marcasite FeTe2 (Pnnm)
functional: r²SCAN
formation enthalpy: -0.07 eV atom⁻¹
lab value: formation enthalpy -17.3 kcal/mol (ε, 298 K)

calcium titanium niobium nitride (CaTi2Nb4N10) (Cm, monoclinic)
functional: r²SCAN
formation enthalpy: -1.28 eV atom⁻¹

calcium manganese beryllium phosphide (Ca8Mn15BeP16) (P1, triclinic)
functional: r²SCAN
formation enthalpy: -0.97 eV atom⁻¹

lithium niobium oxide (Li7Nb9O18) (Cm, monoclinic)
functional: r²SCAN
formation enthalpy: -2.48 eV atom⁻¹

Al2N3H3 (Cmc21)
functional: r²SCAN
formation enthalpy: -0.95 eV atom⁻¹

intermetallic CaAu4ZnIn (I-4m2, tetragonal)
functional: MS2
formation enthalpy: -0.42 eV atom⁻¹

lithium copper antimonide (Li2CuSb) (F-43m, cubic)
functional: HSE06
formation enthalpy: -0.53 eV atom⁻¹

silver gold indium telluride (AgAuIn2Te4) (I-42m, tetragonal)
functional: r²SCAN+rVV10
formation enthalpy: -0.28 eV atom⁻¹

zinc molybdenum nitride (Zn3MoN4) (Pnma, orthorhombic)
functional: HSE06
formation enthalpy: -0.19 eV atom⁻¹

Ca10(O2)(PO4)6 (P1)
functional: r²SCAN
formation enthalpy: -3.08 eV atom⁻¹

magnesium titanium hydride (Mg3Ti2H) (P63/mmc, hexagonal), non-spin-polarized
functional: r²SCAN
formation enthalpy: -0.04 eV atom⁻¹

yttrium aluminum silicide (YAlSi2) (P-3m1, trigonal)
functional: r²SCAN
formation enthalpy: -0.49 eV atom⁻¹

platinum rhodium oxide (PtRhO2) (R-3m, rhombohedral)
functional: r²SCAN
formation enthalpy: -0.72 eV atom⁻¹

intermetallic Y6Sc13Pt45 (R3m, rhombohedral)
functional: r²SCAN
formation enthalpy: -1.13 eV atom⁻¹

PdSb32O47 (P1, triclinic)
functional: r²SCANh
formation enthalpy: -1.34 eV atom⁻¹

V4C3N (Pm-3m)
functional: r²SCAN
formation enthalpy: -0.70 eV atom⁻¹

Ni2Cu2Zn3Ge (Pmmn)
functional: r²SCAN+rVV10
formation enthalpy: -0.17 eV atom⁻¹

intermetallic Ta2RuAu (I4/mmm, tetragonal)
functional: r²SCAN
formation enthalpy: -0.20 eV atom⁻¹

Cr16SiB15 (Amm2, orthorhombic)
functional: PBEsol
formation enthalpy: -0.51 eV atom⁻¹

intermetallic IrPt3Sn4 (P-3m1, trigonal)
functional: r²SCAN
formation enthalpy: -0.53 eV atom⁻¹

IrSi5P3 (P1, triclinic)
functional: r²SCAN
formation enthalpy: -0.38 eV atom⁻¹

intermetallic NiAu2Pb6 (P-62m, hexagonal)
functional: r²SCAN
formation enthalpy: 0.00 eV atom⁻¹

lead oxide (PbO) (Aem2, orthorhombic)
functional: r²SCAN+rVV10
formation enthalpy: -1.24 eV atom⁻¹
lab value: PbO (litharge (red), P4/nmm): formation enthalpy -219 kJ/mol (298.15 K)

Bi3GaTa11NbO36 (P1, triclinic)
functional: r²SCANh
formation enthalpy: -2.75 eV atom⁻¹

Ir2TiAl (P4/mmm)
functional: r²SCAN
formation enthalpy: -1.00 eV atom⁻¹

BiCu15MgZn8Ge7S32 (P-4)
functional: r²SCANh
formation enthalpy: -0.61 eV atom⁻¹

barium lanthanum nickel carbide (BaLa47Ni15C) (Cm, monoclinic)
functional: r²SCAN
formation enthalpy: -0.14 eV atom⁻¹

Ni4Si3As (Pm, monoclinic)
functional: r²SCAN
formation enthalpy: -0.39 eV atom⁻¹

terbium cobalt boride (Tb2Co7B3) (P6/mmm, hexagonal)
functional: r²SCAN
formation enthalpy: -0.33 eV atom⁻¹

calcium tin arsenide (Ca5Sn2As6) (Pbam, orthorhombic)
functional: r²SCAN
formation enthalpy: -1.04 eV atom⁻¹

calcium aluminum oxide (Ca3Al4O9) (Cmm2, orthorhombic)
functional: HSE06
formation enthalpy: -3.14 eV atom⁻¹

cesium thorium arsenide (CsTh2As3) (P-3m1, trigonal)
functional: rev-vdW-DF2
formation enthalpy: -1.11 eV atom⁻¹